Calculated properties

[r2SCAN] sodalite-type Al6Ca4O13 (321) (remark: may be polar): surface energy = 1.50 J/m2
[r2SCAN] Ir7Mn [Fm-3m, #225]: net magnetic moment = 0.00 μB/atom